Task: estimate the RPBE//rev-vdW-DF2 result for the reaction CH3C(CH3)O* → CH3C(CH2)O* + H* on Ru(0001) (remark: the reactant is unbound in this method, so this means little).
Answer: activation barrier from the adsorbed reactant 0.37 eV

Q: What does RPBE//rev-vdW-DF2 give for CH3C(CH)CH3* dissociation to CH3C(C)CH3* + H* at the (110) surface of molybdenum?
A: The activation barrier from the adsorbed reactant is 0.37 eV.